Calculated properties

| crystal | symmetry | system | functional | remark | result |
|---|---|---|---|---|---|
| the reaction RuO(Me-amd)* → RuO* + Me-amd* on Ru(10-15) | - | Me-amd: N,N'-dimethylacetamidinate | harmonic transition-state theory on optB88-vdW//rev-vdW-DF2 | the same calculation in rev-vdW-DF2 missed its lab check on barriers; the barrier may be too low, as DFT didn't follow the whole path | lg(k_fwd/s⁻¹) at 200 °C 5.2; lg(k_fwd/s⁻¹) at 300 °C 6.6; lg(k_fwd/s⁻¹) at 400 °C 7.6; 300 °C reverse rate constant per site at unit coverages, log10(k/s⁻¹) 2.0 |
| gas-phase ion-pair formation e⁻ + c-C4H2F4 → C4H2F3⁺ (SMILES F[C]1C=CC1(F)F) + F⁻ + e⁻ | - | parent molecule: 3,3,4,4-tetrafluorocyclobutene | r2SCAN-D4//ωB97X-D3(BJ) | not checked against measurements | thermochemical threshold at 0 K 9.43 eV |
| gas-phase reaction InMe2(dmp) + HF → InMeF(dmp) + CH4 | - | dmp: 3-dimethylaminopropyl | r2SCAN-D4//PBE0-D3(BJ) | not checked against measurements | 298 K reaction enthalpy -139.9 kJ/mol |
| CH3Br on the Si-terminated (111) surface of C54-phase TiSi2 | - | - | rev-vdW-DF2 | - | ΔZPVE on adsorption 0.01 eV; net atoms-in-molecules (AIM) charge of the adsorbate -0.03 e; ΔΦ_ads at an area of 1.36 nm² per adsorbate -0.44 eV; highest harmonic wavenumber of the adsorbate 3106 1/cm |
| the gas-phase reaction [Al(NHMe)3]2 → 2 Al(NHMe)3 | - | - | CCSD(T)//PBE0-D3(BJ) | not checked against measurements | enthalpy change of dissociation at 298 K 220.9 kJ/mol |
| free-standing (01-11) film of 6 cation layers cut from hexagonal (P-3m1) La2O3 | - | indexed on a 3.9 × 3.9 × 6.1 Å cell, 2×1 cell, with 3 × (O replaced by NH) on each face per 55 Å² cell | one-shot HSE06 on r2SCAN+rVV10 orbitals and geometries | not checked against measurements; sensitive to the arrangement of H | shift in bulk-based ionization potential from the bare-slab value (averaged over both surfaces) -0.06 eV |
| the gas-phase dissociative ionization e⁻ + InMe2Ph → InMePh + CH3⁺ + 2 e⁻ | - | - | r2SCAN-D4//ωB97X-D3(BJ) | not checked against measurements | thermochemical threshold at 0 K 12.60 eV |
| amorphous InGaZnO4 | - | 13 non-hydroxyl O atoms (those within 4 Å of the defect) at interstitial H (charge +1; as a hydroxyl; nearest metals Zn at 2.2 Å, In at 2.6 Å, Ga at 2.7 Å, In at 2.8 Å and Ga at 2.9 Å) | DFT-r2SCAN | not checked against measurements; a learned potential made the glass; without the cell's charged background, about 0.2 eV higher per unit of positive charge | mean initial-state O 1s core-level shift (CLS) in binding energy vs. the same atoms without the defect -0.01 eV |
| AlN(0001) with 75% of the surface Al atoms bearing NH2 and 25% bearing NH3 | - | reaction Ru(cymene)(chd) → Ru(cymene)* + chd (Ru(cymene)(chd) = (1,3-cyclohexadiene)(p-cymene)ruthenium), 1.00 nm² cell | rev-vdW-DF2//r2SCAN+rVV10 | r2SCAN+rVV10 missed its lab check on barriers; a lower path may exist; crowded by its periodic images; from a constrained structure, not a true saddle; the polar slab has an unscreened field | barrier height measured from the adsorbed state 2.80 eV |
| orthorhombic platinum monosilicide | Pnma | randomly distributed Pt vacancies, 3.0 per 100 lattice sites, or 6% of the Pt sites, atoms at rest, averaged over directions | r2SCAN + Kubo-Greenwood on PBEsol geometries | not checked against measurements; the perfect host distorts too; part may come from the host's own distortion | residual electrical resistivity 86.0 uOhm cm; specific residual resistivity of the defects ρ0/c 29 μΩ cm per % of sites |
| clean α-Al2O3(0001) surface | - | surface Al atom (bonded to 5 O; 1.5 Å below the adsorbate-free surface's top heavy atom) beside reacted SiMe2(NMe2)2 (split into C4H12NSi (on Al and O) and C2H6N (on Al)), coverage 0.73 per nm² | PBEsol ΔSCF on r2SCAN+rVV10 geometries | its lab check passed, but had no case like this; its calibration, in a metal, may not carry over; other products may be lower | Al 2p3/2 BE (vs. E_vac of the adsorbate-free surface, one-point calibration to experiment) 78.67 eV |
| bixbyite diindium trioxide | - | Mg at the In position (Mg_In), charge -1, on the In site with 6 O at 2.18 Å, atom: O with 3 In at 2.11 to 2.20 Å and 1 Mg at 2.15 Å, 2.1 Å from the defect | PBEsol ΔSCF on r2SCAN geometries | such values missed their lab check | ΔBE(O 1s) vs. defect-free bulk -0.66 eV |